Calculated properties

crystal & space group & system & functional & remark & N(E) within ~0.4 eV of EF [states/eV per atom] \\
\hline
1T'-TaTe2 & C2/m & La substituting for Ta (site 2 of 2), 5.56% La & rVV10 & doubtful: the cells may differ in a second way, such as a distortion that only some of them made, so their differences needn't come from the stated change & 0.460 \\